First-principles data

ZrSnSSe3 (space group P3m1), 2 + 2 superlattice | PBE+D3(BJ) (remark: doubtful: the gap is so narrow that the bands may be inverted) | me*: 0.45 m₀
Ba2CuO2Br (space group R-3m) | LDA | me*: 0.90 m₀
Zn2SSe (space group P-4m2) | LAK | me*: 0.20 m₀
RbKNb2O6 (space group Pma2), 2 + 2 superlattice | BLYP (remark: doubtful) | me*: 0.51 m₀